First-principles data

| compound | space group | system | theory | remark | result |
|---|---|---|---|---|---|
| Ru-Pt compound Ru3Pt2 | I4/mmm | neutral antisite ruthenium on the platinum sublattice, 25-site supercell | r²SCAN | - | average outward movement of the atoms coordinating the defect site -0.029 Å; largest host-atom relaxation distance 0.038 Å |
| titanium tantalum aluminum nitride (Ti3TaAl2N2) | P3m1 | neutral missing aluminum atom (next to 6 Al and 6 Ti), 32-site supercell | r²SCAN | - | average outward movement of the atoms coordinating the defect site -0.008 Å; largest host-atom relaxation distance 0.063 Å |
| hafnium zirconium cobalt antimonide (Hf3Zr3CoSb2) | P-62m | neutral missing antimony atom, 27-site supercell | r²SCAN | - | average outward movement of the atoms coordinating the defect site -0.018 Å; largest host-atom relaxation distance 0.090 Å |
| indium aluminum arsenide (In5Al3As8) | P222 | neutral antisite aluminum on the indium sublattice (site 4 of 4), 32-site supercell | r²SCAN | - | average outward movement of the atoms coordinating the defect site -0.135 Å; largest host-atom relaxation distance 0.137 Å |
| SrAl2S4 | Cccm | neutral Al vacancy, 28-atom cell | r²SCAN | - | average outward movement of the atoms coordinating the defect site -0.134 Å; largest host-atom relaxation distance 0.654 Å |
| Mg-Rh-Ag compound Mg3RhAg2 | P-3m1 | neutral antisite magnesium on the rhodium sublattice, 48-site supercell | r²SCAN | - | average outward movement of the atoms coordinating the defect site 0.154 Å; largest host-atom relaxation distance 0.178 Å |
| magnesium tin indium selenide (MgSnIn4Se8) | R3m | neutral missing selenium atom (next to 3 In and 1 Sn), 28-site supercell | r²SCAN | - | average outward movement of the atoms coordinating the defect site -0.173 Å; largest host-atom relaxation distance 0.961 Å |
| GeSiSn2 | I-42d | neutral missing germanium atom, 32-site supercell | r²SCAN | - | average outward movement of the atoms coordinating the defect site -0.264 Å; largest host-atom relaxation distance 0.282 Å |
| Ni-Au-Ga compound Ni4AuGa3 | P4/mmm | neutral missing gallium atom (site 3 of 3), 32-site supercell | r²SCAN | - | average outward movement of the atoms coordinating the defect site -0.011 Å; largest host-atom relaxation distance 0.079 Å |
| Y-Zn-In compound Y2Zn2In | P4/mbm | neutral antisite indium on the yttrium sublattice, 30-site supercell | r²SCAN | - | average outward movement of the atoms coordinating the defect site -0.005 Å; largest host-atom relaxation distance 0.082 Å |
| YCoSb2 | P4/nmm | neutral Y vacancy, 32-atom cell | PBEsol | - | average outward movement of the atoms coordinating the defect site -0.028 Å; largest host-atom relaxation distance 0.076 Å |
| In2Ga2AlAs5 | I-4m2 | neutral As vacancy (next to 2 Ga and 2 In), 30-atom cell | r²SCAN | - | average outward movement of the atoms coordinating the defect site -0.187 Å; largest host-atom relaxation distance 0.822 Å |
| Ir-Co-Ni compound IrCo6Ni5 | Cmmm | neutral antisite nickel on the cobalt sublattice (next to 4 Co, 2 Ir and 6 Ni), 36-site supercell | r²SCAN | - | average outward movement of the atoms coordinating the defect site 0.003 Å; largest host-atom relaxation distance 0.021 Å |
| scandium gold oxide (Sc3AuO) | I4/mcm | neutral missing gold atom, 30-site supercell | r²SCAN | - | average outward movement of the atoms coordinating the defect site -0.063 Å; largest host-atom relaxation distance 0.130 Å |
| nickel silicide (Ni5Si3) | P63/mcm | neutral missing silicon atom, 32-site supercell | r²SCAN | - | average outward movement of the atoms coordinating the defect site 0.007 Å; largest host-atom relaxation distance 0.132 Å |
| lanthanum niobium oxide (La2NbO5) | I4/m | neutral missing oxygen atom (next to 1 Nb), 32-site supercell | r²SCAN | - | average outward movement of the atoms coordinating the defect site 0.202 Å; largest host-atom relaxation distance 0.434 Å |
| Sr-Au-Ga compound Sr2Au3Ga | Pmm2 | neutral missing gold atom (next to 3 Au), 24-site supercell | r²SCAN | - | average outward movement of the atoms coordinating the defect site -0.006 Å; largest host-atom relaxation distance 0.036 Å |
| La-Sc-Al compound LaScAl4 | C2/m | neutral missing scandium atom, 36-site supercell | r²SCAN | - | average outward movement of the atoms coordinating the defect site 0.024 Å; largest host-atom relaxation distance 0.312 Å |
| calcium cadmium oxide (CaCd3O4) | P4/mmm | neutral missing cadmium atom (site 2 of 2), 32-site supercell | r²SCAN | - | average outward movement of the atoms coordinating the defect site 0.156 Å; largest host-atom relaxation distance 0.176 Å |
| Bi3SbSc2Te9 | P1 | neutral missing tellurium atom (site 6 of 9), 30-site supercell | r²SCAN+D3(BJ) | - | average outward movement of the atoms coordinating the defect site -0.062 Å; largest host-atom relaxation distance 0.292 Å |
| Ta2NbRu4Co5 | Pm | neutral Ru vacancy (next to 6 Co, 1 Nb, 2 Ru and 3 Ta), 24-atom cell | r²SCAN | - | average outward movement of the atoms coordinating the defect site -0.024 Å; largest host-atom relaxation distance 0.159 Å |
| La2Pd2Bi | P4/mbm | neutral Pd vacancy, 30-atom cell | r²SCAN | - | average outward movement of the atoms coordinating the defect site -0.034 Å; largest host-atom relaxation distance 0.238 Å |
| Ge2Sb4STe7 | Cm | neutral S-on-Ge antisite (6-fold site), 42-atom cell | rVV10 | - | average outward movement of the atoms coordinating the defect site 0.130 Å; largest host-atom relaxation distance 0.175 Å |
| Ru2Co2PtAl5 | P4mm | neutral Co vacancy (14-fold site), 40-atom cell | r²SCAN | - | average outward movement of the atoms coordinating the defect site -0.006 Å; largest host-atom relaxation distance 0.039 Å |
| Ti-Fe-Al compound Ti4Fe5Al | P4/mmm | neutral missing iron atom (next to 6 Fe and 8 Ti), 40-site supercell | r²SCAN | doubtful: a label or description may not fit the structure that was computed | average outward movement of the atoms coordinating the defect site -0.008 Å |
| titanium hafnium niobium oxide (TiHf2NbO8) | P1 | neutral missing hafnium atom (site 2 of 2), 36-site supercell | PBEsol | - | average outward movement of the atoms coordinating the defect site 0.205 Å; largest host-atom relaxation distance 0.489 Å |
| sodium calcium iridium hydride (NaCaIrH6) | F-43m | neutral missing sodium atom, 72-site supercell | r²SCAN | - | average outward movement of the atoms coordinating the defect site 0.081 Å; largest host-atom relaxation distance 0.083 Å |
| FeCoNi2 | P4/mmm | neutral Fe-on-Co antisite, 32-atom cell | PBEsol | - | average outward movement of the atoms coordinating the defect site 0.010 Å; largest host-atom relaxation distance 0.024 Å |
| radium strontium bromide (RaSrBr4) | R-3m | neutral missing strontium atom, 24-site supercell | r²SCAN | - | average outward movement of the atoms coordinating the defect site 0.112 Å; largest host-atom relaxation distance 0.145 Å |
| TiCu9In2 | C2/m | neutral In vacancy, 36-atom cell | r²SCAN | - | average outward movement of the atoms coordinating the defect site -0.013 Å; largest host-atom relaxation distance 0.381 Å |
| Pb3S4Se2Sn3 | P3m1 | neutral antisite lead on the selenium sublattice (next to 6 Sn), 36-site supercell | r²SCAN | - | average outward movement of the atoms coordinating the defect site 0.018 Å; largest host-atom relaxation distance 0.253 Å |
| Ta-W-Mo compound TaW5Mo3 | P-1 | neutral missing molybdenum atom (site 3 of 4), 36-site supercell | r²SCAN | - | average outward movement of the atoms coordinating the defect site -0.028 Å; largest host-atom relaxation distance 0.094 Å |